{"formula": "orthorhombic Sc₄GeS₂", "sg": "#63", "case": "(023) face", "xc": "r2SCAN", "surface formation energy [J m-2]": 1.1}